Computed values

## InGa₃AsBi₃ (R3m)
r2SCAN meta-GGA results
remark: without LO-TO splitting
maximum zone-center phonon frequency (no LO-TO splitting): 236 cm⁻¹